DFT results

Calculations on the gas-phase ion-pair formation e⁻ + CoMe(CO)2 → Co(CO)2⁺ + CH3⁻ + e⁻ with r2SCAN-D4//ωB97X-D3(BJ) (remark: not checked against measurements) yield a thermochemical threshold energy at 0 K of 9.25 eV. Calculations on a sulfur atom occupying an oxygen lattice site in bixbyite indium sesquioxide (No. 206) (neutral) with DFT-PBEsol yield an on-site force constant of S (softest direction) of 8.2 eV/Å², an on-site force constant of S (intermediate direction) of 10.4 eV/Å² and an on-site force constant of S (stiffest direction) of 21.7 eV/Å². Calculations on trichloro(cyclopentadienyl)hafnium adsorbed on a full inhibitor layer of acetic acid (bound by AcOH + OH* → C2H3O2* + H2O; 3.4 per nm²), less one molecule per cell, on amorphous SiO₂ film surface with an areal OH density of 4.1/nm² (1.45 nm² cell) with transition-state theory on HSE06-D3(BJ)//r2SCAN+rVV10 (remark: not checked against measurements; one patch of a glass that a learned potential made; the slab has a lower form; with estimated vibrations) yield a Arrhenius activation energy of molecular desorption (250 °C) of 0.92 eV, a log10 of the rate constant of molecular desorption in s⁻¹ (150 °C) of 6.8, a log10 of the rate constant of molecular desorption in s⁻¹ (250 °C) of 9.0 and a log10 of the rate constant of molecular desorption in s⁻¹ (350 °C) of 10.4. Calculations on tungsten carbide (No. 187) (WC-type structure, in shear on (0001) along [1-100], other stresses relaxed) with RPBE (remark: not checked against measurements) yield an engineering shear strain at the peak stress of 15.4 %.